Relaxed structures from a DFT study of interstitial F at the threading edge (a-type) dislocation in GaN (P63mc)

They can include metastable forms and reference structures, such as a clean host or a free molecule. Learned potentials proposed many of the starting structures, and made any amorphous part.

The defect in the dipole's cell (FGa340N340, net moment 1 μB), relaxed in r2SCAN:
681
Lattice="27.1075 0 -0.0001 1.6682 27.6389 -0.0003 0 0 10.3674" pbc="T T T"
Ga 19.439 0.171 0
Ga 22.797 0.176 0
Ga 16.035 0.346 0.002
Ga 26.217 0.366 0.003
Ga 12.643 0.547 0.002
Ga 2.519 0.556 0.003
Ga 5.91 0.711 0.002
Ga 9.264 0.711 0.002
Ga 21.125 2.889 -0.001
Ga 24.445 2.94 -0.001
Ga 0.716 3.099 0
Ga 4.135 3.3 0
Ga 7.595 3.476 0.001
Ga 27.397 8.521 -0.001
Ga 4.567 17.335 -0.001
Ga 7.64 17.405 -0.001
Ga 10.716 17.371 -0.001
Ga 15.379 19.973 0
Ga 2.966 20.052 0.001
Ga 12.307 20.108 0.001
Ga 6.073 20.152 0.001
Ga 9.196 20.171 0.001
Ga 14.034 22.807 -0.001
Ga 4.397 22.851 0
Ga 7.615 22.917 0.001
Ga 10.828 22.901 0
Ga 22.793 25.002 0.006
Ga 26.299 25.269 0.005
Ga 15.878 25.427 -0.001
Ga 2.593 25.464 0.003
Ga 5.938 25.603 0.002
Ga 9.243 25.647 0.001
Ga 12.543 25.584 0
Ga 21.269 19.375 0.065
N 18.033 8.448 1.947
N 21.156 8.386 1.947
N 24.288 8.413 1.947
N 27.4 8.531 1.946
N 14.944 8.591 1.945
N 3.331 8.748 1.938
N 11.929 8.806 1.934
N 6.157 9.155 1.891
N 9.113 9.195 1.885
N 19.642 11.206 1.939
N 22.702 11.176 1.938
N 16.612 11.345 1.94
N 25.753 11.265 1.939
N 1.651 11.468 1.937
N 13.62 11.55 1.937
N 4.583 11.781 1.923
N 10.688 11.828 1.921
N 7.631 11.926 1.917
N 21.182 13.958 1.927
N 24.206 13.995 1.93
N 18.178 14.096 1.934
N 27.199 14.192 1.934
N 15.198 14.307 1.937
N 3.056 14.466 1.933
N 12.222 14.528 1.933
N 6.095 14.629 1.931
N 9.177 14.648 1.931
N 22.69 16.71 1.91
N 19.72 16.825 1.921
N 25.665 16.893 1.926
N 16.759 17.063 1.935
N 1.52 17.179 1.937
N 4.557 17.349 1.939
N 13.766 17.26 1.939
N 7.638 17.416 1.939
N 10.721 17.385 1.939
N 24.106 19.545 1.899
N 21.265 19.598 1.91
N 18.374 19.799 1.924
N 27.019 19.885 1.934
N 15.376 19.989 1.941
N 2.966 20.062 1.943
N 12.307 20.118 1.945
N 6.071 20.157 1.945
N 9.196 20.176 1.946
N 20.379 22.484 1.889
N 25.034 22.498 1.95
N 19.44 0.137 1.971
N 22.791 0.143 1.972
N 16.046 0.303 1.967
N 26.213 0.327 1.967
N 2.516 0.521 1.966
N 12.647 0.514 1.966
N 5.909 0.689 1.97
N 9.264 0.69 1.971
N 17.815 2.919 1.964
N 21.123 2.867 1.963
N 24.441 2.913 1.964
N 0.715 3.066 1.964
N 14.456 3.074 1.964
N 4.134 3.265 1.968
N 11.049 3.283 1.968
N 7.595 3.466 1.982
N 19.515 5.627 1.957
N 22.762 5.616 1.957
N 16.254 5.716 1.959
N 26.035 5.687 1.959
N 2.258 5.846 1.963
N 12.941 5.885 1.962
N 5.679 6.118 1.974
N 9.527 6.163 1.972
N 17.257 22.63 1.956
N 28.276 22.705 1.952
N 4.393 22.841 1.953
N 14.041 22.8 1.954
N 7.614 22.909 1.954
N 10.829 22.895 1.954
N 22.783 24.962 1.985
N 19.288 25.161 1.967
N 26.296 25.229 1.97
N 2.592 25.433 1.962
N 15.882 25.395 1.962
N 5.937 25.581 1.962
N 9.242 25.63 1.963
N 12.544 25.565 1.962
Ga 19.46 2.002 2.593
Ga 22.786 2.005 2.593
Ga 16.101 2.15 2.593
Ga 26.165 2.163 2.595
Ga 2.465 2.355 2.597
Ga 12.709 2.354 2.596
Ga 5.894 2.543 2.6
Ga 9.293 2.547 2.599
Ga 21.135 4.715 2.592
Ga 17.864 4.768 2.591
Ga 24.412 4.759 2.592
Ga 0.629 4.898 2.593
Ga 14.555 4.914 2.591
Ga 4.023 5.095 2.599
Ga 11.17 5.12 2.596
Ga 7.586 5.326 2.635
Ga 19.575 7.471 2.592
Ga 22.731 7.459 2.592
Ga 25.884 7.526 2.593
Ga 16.438 7.558 2.592
Ga 1.899 7.668 2.595
Ga 13.343 7.708 2.592
Ga 4.929 7.879 2.595
Ga 10.339 7.918 2.592
Ga 21.164 10.223 2.591
Ga 24.253 10.248 2.591
Ga 18.087 10.288 2.591
Ga 15.048 10.434 2.59
Ga 27.319 10.369 2.592
Ga 3.223 10.585 2.589
Ga 12.055 10.644 2.587
Ga 6.141 10.947 2.588
Ga 9.139 10.978 2.586
Ga 19.645 13.034 2.587
Ga 22.704 13.001 2.587
Ga 25.756 13.094 2.588
Ga 16.627 13.184 2.587
Ga 1.653 13.304 2.588
Ga 13.642 13.392 2.587
Ga 4.617 13.592 2.59
Ga 10.671 13.636 2.589
Ga 7.641 13.722 2.589
Ga 21.177 15.772 2.579
Ga 24.223 15.81 2.581
Ga 18.176 15.928 2.581
Ga 27.223 16.019 2.587
Ga 15.204 16.148 2.586
Ga 3.084 16.292 2.59
Ga 6.113 16.445 2.591
Ga 12.212 16.352 2.59
Ga 9.173 16.463 2.591
Ga 22.654 18.516 2.56
Ga 19.776 18.663 2.557
Ga 25.657 18.699 2.589
Ga 16.821 18.9 2.587
Ga 1.492 19.011 2.589
Ga 13.806 19.092 2.59
Ga 4.543 19.176 2.591
Ga 7.638 19.242 2.591
Ga 10.737 19.212 2.591
Ga 18.79 21.575 2.572
Ga 26.761 21.698 2.593
Ga 15.595 21.81 2.585
Ga 2.823 21.885 2.591
Ga 12.408 21.947 2.589
Ga 6.021 21.986 2.59
Ga 9.217 22.006 2.59
Ga 20.98 24.202 2.6
Ga 24.64 24.288 2.605
Ga 17.508 24.444 2.587
Ga 28.061 24.519 2.593
Ga 14.167 24.63 2.589
Ga 4.301 24.67 2.591
Ga 7.6 24.743 2.591
Ga 10.876 24.73 2.591
Ga 22.782 26.869 2.594
Ga 19.371 27.018 2.59
Ga 26.217 27.062 2.596
Ga 15.963 27.227 2.593
Ga 2.524 27.26 2.595
Ga 5.912 27.42 2.594
Ga 12.587 27.406 2.593
Ga 9.253 27.474 2.594
Ga 7.646 8.443 2.717
Ga 23.847 21.22 2.688
N 21.136 4.728 4.55
N 17.866 4.782 4.55
N 24.412 4.776 4.55
N 19.578 7.468 4.539
N 22.73 7.459 4.54
N 25.879 7.525 4.538
N 16.447 7.551 4.537
N 1.883 7.66 4.533
N 13.364 7.694 4.531
N 4.898 7.855 4.523
N 10.378 7.889 4.519
N 7.652 8.149 4.51
N 21.164 10.211 4.533
N 24.258 10.237 4.533
N 18.081 10.271 4.533
N 15.042 10.413 4.532
N 27.328 10.352 4.532
N 3.235 10.565 4.528
N 12.049 10.624 4.526
N 6.159 10.903 4.505
N 9.127 10.937 4.502
N 19.635 13.012 4.525
N 22.709 12.982 4.525
N 25.775 13.071 4.525
N 16.61 13.158 4.528
N 1.673 13.284 4.528
N 13.626 13.369 4.529
N 4.636 13.567 4.521
N 10.657 13.612 4.52
N 7.643 13.7 4.516
N 21.173 15.739 4.512
N 24.25 15.775 4.512
N 18.151 15.891 4.518
N 27.238 16.005 4.525
N 15.192 16.127 4.529
N 3.099 16.272 4.528
N 12.2 16.333 4.529
N 6.121 16.429 4.527
N 9.17 16.448 4.528
N 22.709 18.431 4.468
N 19.731 18.589 4.482
N 25.636 18.704 4.517
N 16.831 18.887 4.53
N 1.488 18.997 4.532
N 13.808 19.078 4.535
N 4.543 19.166 4.535
N 7.638 19.234 4.536
N 10.737 19.202 4.536
N 23.575 21.322 4.513
N 18.845 21.589 4.528
N 26.704 21.703 4.547
N 15.618 21.809 4.544
N 2.808 21.888 4.546
N 12.416 21.947 4.545
N 6.017 21.989 4.545
N 9.219 22.009 4.545
N 19.459 2.024 4.558
N 22.789 2.029 4.558
N 16.099 2.18 4.555
N 26.166 2.195 4.556
N 2.465 2.388 4.559
N 12.709 2.383 4.559
N 5.895 2.566 4.569
N 9.292 2.568 4.568
N 0.625 4.922 4.551
N 14.562 4.933 4.55
N 4.019 5.123 4.561
N 11.176 5.143 4.559
N 7.592 5.335 4.593
N 20.971 24.229 4.555
N 24.62 24.324 4.568
N 17.524 24.47 4.555
N 28.049 24.54 4.557
N 14.174 24.645 4.553
N 4.297 24.688 4.554
N 10.878 24.743 4.552
N 7.6 24.758 4.552
N 22.78 26.891 4.569
N 19.368 27.059 4.555
N 26.215 27.096 4.56
N 2.523 27.292 4.557
N 15.965 27.257 4.557
N 5.914 27.445 4.559
N 12.587 27.428 4.559
N 9.254 27.494 4.559
Ga 19.44 0.173 5.187
Ga 22.798 0.179 5.187
Ga 16.035 0.347 5.187
Ga 26.215 0.363 5.188
Ga 12.644 0.544 5.186
Ga 2.517 0.554 5.187
Ga 5.91 0.71 5.186
Ga 9.264 0.709 5.186
Ga 17.813 2.945 5.183
Ga 21.126 2.889 5.183
Ga 24.446 2.941 5.183
Ga 0.716 3.098 5.184
Ga 14.453 3.107 5.182
Ga 4.135 3.299 5.184
Ga 11.048 3.316 5.182
Ga 7.595 3.475 5.185
Ga 19.516 5.637 5.18
Ga 22.763 5.628 5.18
Ga 16.258 5.727 5.177
Ga 26.032 5.701 5.179
Ga 2.252 5.861 5.176
Ga 12.946 5.897 5.172
Ga 5.681 6.144 5.171
Ga 9.521 6.195 5.168
Ga 18.034 8.44 5.181
Ga 21.156 8.382 5.182
Ga 24.288 8.408 5.182
Ga 27.398 8.521 5.182
Ga 14.949 8.576 5.181
Ga 3.325 8.729 5.182
Ga 11.939 8.785 5.179
Ga 6.193 9.1 5.162
Ga 9.088 9.14 5.157
Ga 19.638 11.19 5.182
Ga 22.705 11.162 5.182
Ga 25.763 11.248 5.182
Ga 16.603 11.325 5.181
Ga 1.663 11.449 5.18
Ga 13.612 11.527 5.178
Ga 4.606 11.753 5.176
Ga 10.671 11.8 5.175
Ga 7.634 11.902 5.173
Ga 21.178 13.934 5.18
Ga 24.221 13.968 5.181
Ga 18.163 14.067 5.18
Ga 27.216 14.175 5.179
Ga 15.184 14.284 5.179
Ga 3.077 14.444 5.18
Ga 12.207 14.505 5.18
Ga 6.106 14.613 5.18
Ga 9.172 14.631 5.179
Ga 22.709 16.652 5.179
Ga 19.701 16.766 5.181
Ga 25.671 16.888 5.177
Ga 16.751 17.042 5.181
Ga 1.533 17.159 5.181
Ga 13.757 17.24 5.183
Ga 4.566 17.335 5.183
Ga 7.64 17.406 5.183
Ga 10.716 17.371 5.183
Ga 24.054 19.59 5.157
Ga 18.413 19.771 5.195
Ga 27.002 19.871 5.183
Ga 15.39 19.971 5.187
Ga 2.958 20.051 5.185
Ga 12.312 20.108 5.186
Ga 6.07 20.152 5.185
Ga 9.197 20.171 5.185
Ga 24.945 22.479 5.163
Ga 17.276 22.636 5.191
Ga 28.246 22.706 5.179
Ga 4.384 22.849 5.184
Ga 14.054 22.804 5.184
Ga 7.613 22.916 5.184
Ga 10.834 22.9 5.184
Ga 22.8 25.013 5.205
Ga 19.262 25.238 5.203
Ga 26.292 25.26 5.192
Ga 15.883 25.42 5.188
Ga 2.588 25.459 5.187
Ga 5.936 25.6 5.185
Ga 9.243 25.645 5.185
Ga 12.546 25.581 5.185
Ga 21.268 19.239 5.307
Ga 20.363 22.548 5.299
N 2.516 0.521 7.149
N 12.645 0.517 7.149
N 17.814 2.924 7.148
N 21.125 2.87 7.147
N 24.442 2.914 7.148
N 0.715 3.066 7.147
N 14.451 3.082 7.147
N 19.515 5.628 7.141
N 22.763 5.617 7.141
N 16.253 5.718 7.142
N 26.035 5.687 7.143
N 2.258 5.846 7.146
N 12.938 5.888 7.145
N 18.033 8.448 7.131
N 21.156 8.386 7.131
N 24.289 8.412 7.131
N 27.4 8.53 7.129
N 14.943 8.592 7.129
N 3.331 8.748 7.121
N 11.928 8.808 7.118
N 6.157 9.155 7.074
N 9.113 9.195 7.069
N 19.642 11.204 7.122
N 22.702 11.174 7.122
N 16.611 11.344 7.123
N 25.754 11.262 7.122
N 1.652 11.468 7.121
N 13.62 11.55 7.121
N 4.583 11.781 7.107
N 10.687 11.828 7.104
N 7.631 11.926 7.1
N 21.182 13.954 7.112
N 24.211 13.986 7.112
N 18.175 14.09 7.117
N 27.2 14.191 7.117
N 15.197 14.308 7.121
N 3.056 14.467 7.117
N 12.222 14.528 7.117
N 6.095 14.629 7.115
N 9.177 14.648 7.115
N 22.703 16.689 7.097
N 19.712 16.811 7.107
N 25.665 16.893 7.109
N 16.759 17.065 7.12
N 1.521 17.18 7.121
N 4.558 17.35 7.122
N 13.766 17.261 7.122
N 7.638 17.417 7.123
N 10.721 17.385 7.123
N 21.273 19.516 7.087
N 24.102 19.55 7.069
N 18.385 19.807 7.117
N 27.019 19.887 7.122
N 15.377 19.99 7.125
N 2.965 20.062 7.126
N 12.307 20.118 7.128
N 6.071 20.157 7.128
N 9.196 20.176 7.129
N 20.425 22.483 7.115
N 25.023 22.499 7.11
N 17.258 22.63 7.132
N 28.272 22.705 7.13
N 4.392 22.841 7.135
N 14.041 22.801 7.135
N 7.614 22.909 7.137
N 10.828 22.895 7.137
N 2.591 25.432 7.146
N 15.879 25.399 7.146
N 5.936 25.581 7.145
N 9.242 25.63 7.146
N 12.543 25.565 7.146
N 19.439 0.148 7.156
N 22.79 0.146 7.156
N 16.034 0.324 7.15
N 26.213 0.327 7.15
N 5.909 0.689 7.154
N 9.263 0.691 7.154
N 4.134 3.264 7.152
N 11.048 3.284 7.152
N 7.594 3.466 7.166
N 5.679 6.118 7.158
N 9.526 6.163 7.156
N 22.781 24.972 7.176
N 19.264 25.219 7.159
N 26.294 25.227 7.155
Ga 19.461 2.007 7.776
Ga 22.786 2.006 7.776
Ga 16.095 2.161 7.777
Ga 26.165 2.163 7.778
Ga 2.464 2.355 7.781
Ga 12.707 2.356 7.779
Ga 5.894 2.543 7.784
Ga 9.292 2.548 7.783
Ga 21.135 4.717 7.775
Ga 17.864 4.771 7.775
Ga 24.412 4.759 7.775
Ga 0.629 4.898 7.777
Ga 14.553 4.918 7.775
Ga 4.023 5.095 7.783
Ga 11.169 5.121 7.78
Ga 7.586 5.327 7.819
Ga 19.575 7.471 7.776
Ga 22.731 7.459 7.776
Ga 25.885 7.526 7.777
Ga 16.437 7.559 7.776
Ga 1.9 7.667 7.778
Ga 13.342 7.709 7.776
Ga 4.929 7.878 7.779
Ga 10.339 7.918 7.775
Ga 21.164 10.222 7.774
Ga 24.254 10.248 7.775
Ga 18.086 10.287 7.775
Ga 15.047 10.434 7.774
Ga 27.32 10.367 7.776
Ga 3.223 10.584 7.773
Ga 12.055 10.645 7.77
Ga 6.141 10.947 7.772
Ga 9.138 10.978 7.77
Ga 19.644 13.033 7.771
Ga 22.704 12.999 7.771
Ga 25.759 13.089 7.772
Ga 16.625 13.181 7.772
Ga 1.654 13.304 7.771
Ga 13.641 13.392 7.77
Ga 4.617 13.592 7.773
Ga 10.671 13.636 7.773
Ga 7.641 13.722 7.773
Ga 21.177 15.769 7.763
Ga 24.231 15.798 7.77
Ga 18.171 15.921 7.769
Ga 27.225 16.02 7.77
Ga 15.204 16.15 7.771
Ga 3.085 16.292 7.774
Ga 6.113 16.445 7.775
Ga 12.211 16.352 7.774
Ga 9.173 16.463 7.775
Ga 22.67 18.496 7.76
Ga 19.772 18.654 7.765
Ga 25.653 18.702 7.77
Ga 16.827 18.907 7.77
Ga 1.492 19.012 7.775
Ga 13.808 19.093 7.774
Ga 4.542 19.176 7.775
Ga 7.638 19.242 7.775
Ga 10.737 19.212 7.775
Ga 18.838 21.605 7.753
Ga 26.756 21.703 7.775
Ga 15.602 21.815 7.765
Ga 2.821 21.886 7.771
Ga 12.408 21.947 7.771
Ga 6.021 21.986 7.773
Ga 9.217 22.006 7.773
Ga 20.934 24.184 7.77
Ga 24.631 24.285 7.787
Ga 17.514 24.449 7.765
Ga 28.06 24.519 7.776
Ga 14.168 24.63 7.772
Ga 4.301 24.669 7.774
Ga 7.6 24.743 7.775
Ga 10.876 24.73 7.774
Ga 22.777 26.868 7.778
Ga 19.359 27.041 7.777
Ga 26.215 27.062 7.778
Ga 15.962 27.232 7.775
Ga 2.524 27.26 7.778
Ga 5.912 27.42 7.777
Ga 12.587 27.407 7.776
Ga 9.253 27.474 7.777
Ga 7.646 8.443 7.9
Ga 23.86 21.22 7.888
F 21.293 21.069 9.606
N 19.46 2.023 9.743
N 22.789 2.028 9.742
N 16.098 2.182 9.741
N 26.167 2.197 9.739
N 2.465 2.39 9.743
N 12.708 2.385 9.743
N 21.136 4.728 9.734
N 17.867 4.782 9.734
N 24.411 4.776 9.734
N 0.625 4.923 9.735
N 14.561 4.934 9.734
N 4.019 5.123 9.744
N 11.176 5.144 9.743
N 19.578 7.468 9.723
N 22.73 7.459 9.723
N 25.878 7.525 9.722
N 16.447 7.551 9.721
N 1.884 7.66 9.717
N 13.364 7.695 9.715
N 4.899 7.855 9.707
N 10.378 7.889 9.703
N 7.652 8.149 9.694
N 21.164 10.211 9.717
N 24.258 10.236 9.717
N 18.082 10.272 9.717
N 15.042 10.413 9.716
N 27.328 10.351 9.716
N 3.235 10.564 9.711
N 12.049 10.624 9.71
N 6.159 10.902 9.689
N 9.127 10.937 9.686
N 19.636 13.013 9.709
N 22.708 12.983 9.709
N 25.774 13.07 9.71
N 16.61 13.157 9.712
N 1.676 13.28 9.711
N 13.626 13.368 9.713
N 4.637 13.566 9.705
N 10.657 13.611 9.704
N 7.644 13.7 9.7
N 21.173 15.743 9.696
N 24.248 15.776 9.7
N 18.151 15.89 9.705
N 27.246 15.995 9.708
N 15.189 16.125 9.713
N 3.103 16.27 9.712
N 12.199 16.332 9.713
N 6.122 16.428 9.711
N 9.169 16.447 9.711
N 22.71 18.447 9.675
N 19.726 18.588 9.69
N 25.666 18.681 9.698
N 16.814 18.883 9.712
N 1.501 18.994 9.716
N 13.8 19.076 9.719
N 4.549 19.165 9.719
N 7.639 19.233 9.719
N 10.734 19.201 9.72
N 23.805 21.296 9.702
N 18.713 21.619 9.717
N 26.775 21.712 9.729
N 15.577 21.813 9.727
N 2.832 21.889 9.727
N 12.402 21.948 9.728
N 6.024 21.989 9.728
N 9.217 22.008 9.728
N 20.943 24.232 9.745
N 17.509 24.483 9.74
N 28.059 24.547 9.741
N 14.167 24.65 9.737
N 4.301 24.691 9.737
N 10.876 24.744 9.736
N 7.6 24.759 9.736
N 19.365 27.063 9.747
N 26.219 27.103 9.743
N 2.525 27.297 9.741
N 15.961 27.264 9.741
N 5.914 27.447 9.742
N 12.586 27.431 9.742
N 9.254 27.495 9.743
N 5.896 2.567 9.752
N 9.291 2.569 9.752
N 7.591 5.336 9.777
N 24.634 24.327 9.754
N 22.779 26.887 9.755
Ga 6.193 9.1 10.345
Ga 9.088 9.14 10.341
Ga 24.095 19.569 10.347
Ga 20.35 22.481 10.341
Ga 17.813 2.945 10.366
Ga 14.453 3.107 10.366
Ga 11.048 3.317 10.366
Ga 19.516 5.637 10.364
Ga 22.762 5.628 10.364
Ga 16.258 5.727 10.361
Ga 26.032 5.701 10.363
Ga 2.252 5.862 10.359
Ga 12.946 5.897 10.356
Ga 5.681 6.144 10.355
Ga 9.521 6.195 10.352
Ga 18.035 8.441 10.365
Ga 21.156 8.382 10.365
Ga 24.288 8.408 10.365
Ga 14.949 8.576 10.365
Ga 3.326 8.729 10.366
Ga 11.939 8.785 10.363
Ga 19.638 11.191 10.365
Ga 22.704 11.163 10.365
Ga 25.762 11.248 10.366
Ga 16.603 11.325 10.364
Ga 1.664 11.447 10.364
Ga 13.612 11.527 10.362
Ga 4.607 11.753 10.359
Ga 10.671 11.8 10.358
Ga 7.634 11.901 10.357
Ga 21.179 13.939 10.361
Ga 24.219 13.971 10.364
Ga 18.164 14.069 10.363
Ga 27.218 14.17 10.363
Ga 15.184 14.284 10.362
Ga 3.078 14.443 10.363
Ga 12.207 14.505 10.364
Ga 6.106 14.612 10.363
Ga 9.172 14.631 10.363
Ga 22.703 16.672 10.356
Ga 19.704 16.783 10.357
Ga 25.679 16.876 10.36
Ga 16.75 17.041 10.361
Ga 1.535 17.157 10.364
Ga 13.756 17.239 10.366
Ga 18.392 19.784 10.355
Ga 27.016 19.872 10.359
Ga 25.042 22.497 10.361
Ga 17.225 22.648 10.363
Ga 28.285 22.714 10.365
Ga 19.268 25.226 10.363
